Calculated properties

formula  symmetry  case  method  remark  result
(100) GaAg$_2$BS$_4$ surface  #82  13.7 Å thick film  HISS  -  calculated direct band gap 2.835 eV
VCo5  Cmmm  (010) surface, 10.5 Å film  vdW-DF-cx  doubtful  magnetization M 0.72 μB per atom
IrCo$_3$Ti$_4$Ge$_4$  #6  -  HSE06  -  formation energy per atom -0.55 eV atom⁻¹
(100) Al$_2$Cu$_2$Ag surface  #127  10.7 Å thick film  HISS  doubtful: it includes the strain energy of another functional's geometry  surface energy σ 1.08 J m⁻²
chalcopyrite CuBS$_2$  -  Re-on-Cu substitution, Re doping level: 25%  mBJ  -  calculated occupied-unoccupied gap 0.000 eV
TaGaSrO$_5$  #15  -  vdW-DF-cx  -  calculated band gap E$_g$ 3.63 eV
(110) PtV surface  #123  17.0 Å thick film  BEEF-vdW  -  surface energy σ 2.56 J m⁻²
ZnCa$_5$O$_6$  #12  -  r2SCAN+D3(BJ)  doubtful  hole conductivity effective mass (directional harmonic mean) 1.288 mₑ